Calculated properties

| compound | space group | functional | shear modulus G [GPa] | elastic modulus [GPa] |
|---|---|---|---|---|
| Mg2Ge3O8 | C2/m | r²SCAN+rVV10 | 62 | 164 |
| Gd2OSe2 | Pnma | r2SCAN meta-GGA | 31 | 82 |
| Pd7Fe | I4/mmm | r2SCAN meta-GGA | 66 | 177 |
| zincblende MgTe | - | r2SCAN meta-GGA | 14 | 36 |
| Sr3Ga2O6 | Cmc21 | r2SCAN meta-GGA | 31 | 76 |
| V4Al2O9 | P-3c1 | r2SCAN meta-GGA | 105 | 272 |
| La5B2N6 | C2/m | r²SCAN+rVV10 | 74 | 190 |
| A15 V3Ge | - | DFT (PBEsol) | 49 | 135 |